Calculated properties

[r2SCAN + T-matrix and Boltzmann transport] 4H-silicon carbide (P63mc), Cr_C center, 4H lattice with 1·10²⁰ cm⁻³ off-site Cr_C(k) centers, similar to vacancy-interstitial complexes, q = +1, 3 unpaired electrons each, ignoring phonon scattering by electrons and holes (remark: this method missed its lab check on dopants that give free carriers; the defect's scattering is probably a little low; leaves out scattering by the defect's spin or reorientation): mode-averaged phonon-defect scattering rate at ν = 2 THz = 0.66 ns⁻¹, mode-averaged phonon-defect scattering rate at ν = 3 THz = 5.6 ns⁻¹, mode-averaged phonon-defect scattering rate at ν = 4 THz = 85 ns⁻¹, mode-averaged phonon-defect scattering rate at ν = 6 THz = 140 ns⁻¹, mode-averaged phonon-defect scattering rate at ν = 8 THz = 230 ns⁻¹, mode-averaged phonon-defect scattering rate at ν = 12 THz = 160 ns⁻¹
[PBEsol (partly with r2SCAN force constants) + T-matrix and Boltzmann transport] corundum-type gallium oxide, N_O center, [defect] = 1×10²⁰ cm⁻³, q = -1, ignoring scattering from mobile carriers (remark: the same calculation in r2SCAN missed its lab check on dopants that give free carriers; the defect's scattering is probably a little low): mode-averaged phonon-defect scattering rate at ν = 1.5 THz = 0.11 ns⁻¹, mode-averaged phonon-defect scattering rate at ν = 2 THz = 0.47 ns⁻¹, mode-averaged phonon-defect scattering rate at ν = 3 THz = 6.3 ns⁻¹, mode-averaged phonon-defect scattering rate at ν = 4 THz = 29 ns⁻¹, mode-averaged phonon-defect scattering rate at ν = 6 THz = 18 ns⁻¹, mode-averaged phonon-defect scattering rate at ν = 8 THz = 56 ns⁻¹
[HSE06 (partly with r2SCAN force constants) + T-matrix and Boltzmann transport] C (Fd-3m), Pt on C's site, charge +1, 1 unpaired electron, no free-carrier scattering, 1e20 defects/cm³ (remark: the same calculation in r2SCAN missed its lab check on dopants that give free carriers; leaves out scattering by the defect's spin or reorientation; rough, as its electronic state depends on the k-points; the force constants are rough): mode-averaged phonon-defect scattering rate at ν = 4 THz = 950 ns⁻¹, mode-averaged phonon-defect scattering rate at ν = 6 THz = 65 ns⁻¹, mode-averaged phonon-defect scattering rate at ν = 8 THz = 58 ns⁻¹, mode-averaged phonon-defect scattering rate at ν = 12 THz = 150 ns⁻¹, mode-averaged phonon-defect scattering rate at ν = 16 THz = 160 ns⁻¹, mode-averaged phonon-defect scattering rate at ν = 24 THz = 120 ns⁻¹
[r2SCAN + T-matrix and Boltzmann transport] aluminum nitride, Pb_Al center, [defect] = 1×10²⁰ cm⁻³, q = +1, ignoring scattering from mobile carriers (remark: this method missed its lab check on dopants that give free carriers; the defect's scattering is probably a little low): mode-averaged phonon-defect scattering rate at ν = 2 THz = 18 ns⁻¹, mode-averaged phonon-defect scattering rate at ν = 3 THz = 890 ns⁻¹, mode-averaged phonon-defect scattering rate at ν = 4 THz = 150 ns⁻¹, mode-averaged phonon-defect scattering rate at ν = 6 THz = 61 ns⁻¹, mode-averaged phonon-defect scattering rate at ν = 8 THz = 81 ns⁻¹, mode-averaged phonon-defect scattering rate at ν = 12 THz = 85 ns⁻¹